Calculated properties

Calculations on Hf5Os4Co (P4/mmm) (-3% biaxial strain in the (001) plane) with HSE06 yield a DOS within ~0.2 eV of EF of 0.194 states/eV per atom and a largest local magnetic moment (spin contribution) of 1.678 μ_B. Calculations on Y2Cr2C3 (C2/m) (+2% biaxial strain in the (001) plane, other dimensions held) with PBEsol yield a DOS within ~0.2 eV of EF of 0.677 states/eV per atom, an energy difference ΔE with respect to the unstrained lattice of 12.02 meV per atom and a mean biaxial stress (tension positive) of 6.987 GPa.